We ran r2SCAN+U on trigonal AgZnCrF6 (P-31c, trigonal) and found that its mean Cr spin magnetic moment including the spin polarization it induces is 3 Bohr magnetons. When triclinic C13H12MnN8 (P-1, triclinic) is calculated with DFT (r2SCAN), the mean Mn spin magnetic moment including the spin polarization it induces is 4.95 Bohr magnetons. When trigonal CoRhTeO6 (P-31c, trigonal) is calculated with DFT (r2SCAN), the mean Co spin magnetic moment including the spin polarization it induces is 3.99 Bohr magnetons. When orthorhombic Li3MnO4 (Pmn21, orthorhombic) is calculated with r2SCAN+U, the mean Mn spin magnetic moment including the spin polarization it induces is 2 Bohr magnetons.